{"compound": "near-interface oxygen vacancy in a-La₂O₃/a-SiO₂", "system": "distance to interface 1 = 0.5 Å, in a-La₂O₃, nearest neighbors 2 × La, 1 × Si", "method": "HSE06", "remark": "one site in one model", "net spin moment (charge state 0) [μB]": 0.00, "shortest distance across the vacancy, Si-La (charge state 0) [Å]": 3.33}
{"compound": "Ru interstitial in a-La₂O₃", "system": "charge state +4, averaged over the lowest-energy site in each cell", "method": "r²SCAN", "remark": "a learned potential made the glass", "net spin moment [μB]": 2.7}
{"compound": "O-deficient site (V_O) with 2 H added, close to the a-Al₂O₃/a-SiO₂ interface", "system": "2.6 Å into the a-Al₂O₃ from interface 1", "method": "HSE06", "remark": "one site in one model; the passivant doesn't stay bonded at the defect", "net spin moment (charge state +2) [μB]": 0.00}
{"compound": "V_Si near the nitrided SiO₂/4H-SiC interface on the polar faces", "system": "6.4 Å into the 4H-SiC from interface 2, the C face, (000-1), of 4H-SiC against nitrided SiO2, at a site bonded to 4 C", "method": "HSE06", "remark": "one site in one model", "net spin moment (charge state -3) [μB]": 1, "shortest distance across the vacancy, C-C (charge state -3) [Å]": 3.35, "largest Hirshfeld spin of one atom, on C (charge state -3) [μB]": 0.55}
{"compound": "V_Si near the interface of HfO₂ over SiO₂ on Si₀.₇₅Ge₀.₂₅(001) biaxially strained to Si", "system": "4.5 Å into the Si₀.₇₅Ge₀.₂₅ from interface 4, the lower (001) face of Si₀.₇₅Ge₀.₂₅ against SiO₂, site bonded to 1 Ge + 3 Si", "method": "HSE06", "remark": "one site in one model", "net spin moment (charge state -1) [μB]": 1, "shortest distance across the vacancy, Si-Ge (charge state -1) [Å]": 2.93, "largest Hirshfeld spin of one atom, on Si (charge state -1) [μB]": 0.29}
{"compound": "H atom in an interstitial position near the boundary between monoclinic HfO₂(001) and amorphous SiO₂", "system": "0.2 Å from interface 2 in a-SiO₂, bonded to 1 O for q = +2 and to 1 Hf + 1 Si for q = -1", "method": "HSE06", "remark": "one site in one model", "net spin moment (charge state -1) [μB]": 0.00, "length of the H atom's shortest bond, to Si (charge state -1) [Å]": 1.505, "intrinsic atomic orbital (IAO) charge of the H atom (charge state -1) [e]": -0.23}
{"compound": "near-interface V_Si at Al₂O₃/4H-SiC(0001)", "system": "in 4H-SiC, 4.0 Å from C-face Al₂O₃/4H-SiC(0001̄) interface 2, site coordinated by 4 C", "method": "HSE06", "remark": "one site in one model; the defect moves or rebonds away from this site", "net spin moment (charge state +2) [μB]": 0.00, "shortest distance across the vacancy, C-C (charge state +2) [Å]": 1.52}
{"compound": "an adatom of Ni on free-standing monolayer h-BN", "method": "HSE06", "remark": "the spin is unsure; such sites, shapes and spins missed their lab check", "net spin moment (charge 0) [μB]": 2}